When the (100) surface of TaAs [I41md] (3.5 Å film) is calculated with HSE06 (remark: doubtful: the step to a band edge, which was taken from another method's bands, may not hold here), the theoretical band gap is 0.45 eV.